| formula | symmetry | system | theory | result |
|---|---|---|---|---|
| trigonal AlBN2 | P3m1 | at a pressure of 10 GPa | DFT (r2SCAN) | hole effective mass m_h* harmonically averaged over directions 0.900 m₀ |
| PbHfO2S | P4/mmm | at 7.5 GPa | HSE06@PBE | calculated smallest direct gap 1.862 eV |
| trigonal NaTi2O3 | P-3m1 | -2.4% [11-20] uniaxial strain | DFT (PBE) | DOS near E_F (about ±0.2 eV) 0.337 states/eV per atom; E_strain 4.419 meV per atom; uniaxial stress σ (positive in tension) -5.494 GPa |
| HfTiSe4 | C2/m | -2.25% biaxial strain in the (001) plane, other dimensions held | DFT (LDA) | DOS near E_F (about ±0.2 eV) 0.225 states/eV per atom |